DFT (r2SCAN) run on Ga3Zr2Hf3 (#193) finished: Hf atomic magnetic moment μ(Hf) = 0.07 Bohr magnetons, Zr atomic magnetic moment μ(Zr) = 0.22 Bohr magnetons